Na3LiTe2 (P-4m2) by HSE06 hybrid DFT => calculated least direct gap 3.10 eV, calculated band gap with spin-orbit coupling 2.84 eV, calculated least direct gap with spin-orbit coupling 2.84 eV
La3Gd5O12 (I212121) by HSE06 hybrid DFT => calculated least direct gap 5.22 eV
Na3Pr2TmSe6 (C2/m) by HSE06 hybrid DFT (remark: 4f levels left out) => calculated least direct gap 2.93 eV
CsGd(CO3)2 (P-1) by HSE06 hybrid DFT => calculated least direct gap 6.74 eV
Ba3Rh2RuO9 (R3m) by HSE06 hybrid DFT => calculated least direct gap 1.46 eV
K2BaI4 (C2/m) by HSE06 hybrid DFT => calculated least direct gap 4.64 eV, calculated band gap with spin-orbit coupling 4.23 eV, calculated least direct gap with spin-orbit coupling 4.44 eV
NaNd(SeO4)2 (I-4m2) by HSE06 hybrid DFT (remark: 4f levels left out) => calculated least direct gap 5.78 eV
CuCrO4 (Imma) by HSE06 hybrid DFT => calculated least direct gap 3.16 eV
TlMgCrF6 (Ima2) by HSE06 hybrid DFT => calculated least direct gap 5.45 eV, calculated band gap with spin-orbit coupling 5.41 eV
In2SnSe4 (C2/m) by HSE06 hybrid DFT => calculated least direct gap 0.83 eV, calculated band gap with spin-orbit coupling 0.12 eV, calculated least direct gap with spin-orbit coupling 0.80 eV
SrCa(O2)2 (C2/m) by GW (G0W0@r2SCAN) => calculated least direct gap 5.78 eV, quasiparticle weight at valence top 0.77, quasiparticle weight at conduction bottom 0.81, calculated band gap with spin-orbit coupling 5.64 eV, calculated least direct gap with spin-orbit coupling 5.78 eV
Cs3TlO2 (Pmmn) by r2SCAN+rVV10 => calculated least direct gap 1.07 eV, calculated band gap with spin-orbit coupling 1.08 eV